First-principles data

gaseous AlCl2(iPr-amd) (name: dichloro(N,N'-diisopropylacetamidinato)aluminium) was studied in ωB97M-V//ωB97X-D3(BJ) (remark: not checked against measurements; the ion is at best metastable), where its E(neutral) − E(anion) at the anion's equilibrium geometry equals 1.16 eV.

gaseous Hf(SiH3)(NMe2)3 (name: tris(dimethylamido)(silyl)hafnium) was studied in r²SCAN-D4//ωB97X-D3(BJ) (remark: not checked against measurements; the ion is at best metastable), where its E(neutral) − E(anion) at the anion's equilibrium geometry equals 0.49 eV.

Within PBE0-D3(BJ)//ωB97X-D3(BJ), gaseous SiF3(hmds) (name: (bis(trimethylsilyl)amino)trifluorosilane) (remark: not checked against measurements; the ion is at best metastable) is found to have an E(neutral) − E(anion) at the anion's equilibrium geometry of 2.24 eV.

Within r²SCAN-D4//ωB97X-D3(BJ), gaseous CuCp(NCMe) (name: (acetonitrile)(cyclopentadienyl)copper) (remark: not checked against measurements) is found to have a VDE (rearranged anion) of 2.22 eV.

Within CCSD(T)//ωB97X-D3(BJ), gaseous PdCp(OH) (name: (cyclopentadienyl)(hydroxo)palladium) (remark: not checked against measurements) is found to have an E(neutral) − E(anion) at the anion's equilibrium geometry of 2.51 eV.

gaseous Cr(CO)5(NCMe) (name: (acetonitrile)pentacarbonylchromium) was studied in ωB97M-V//ωB97X-D3(BJ) (remark: not checked against measurements), where its VDE of the anionic complex of weakly interacting fragments equals 2.62 eV.

gaseous IrF2 (name: iridium difluoride) was studied in r²SCAN-D4//ωB97X-D3(BJ) (remark: not checked against measurements; includes a large, rough spin-orbit shift; this method's vertical and adiabatic electronic energies are in an impossible order, so at least one is poor), where its E(neutral) − E(anion) at the anion's equilibrium geometry equals 2.57 eV.